DFT results

* Mo<sub>4</sub>W<sub>2</sub>Ta (space group I4mm): DFT-HSE06 mean density of states in a window of roughly ±0.4 eV centred on E<sub>F</sub> 0.333 states/eV per atom
* Pb5Se4Te (space group Immm), (010) surface, 9.3 Å film: BEEF-vdW EA 3.92 eV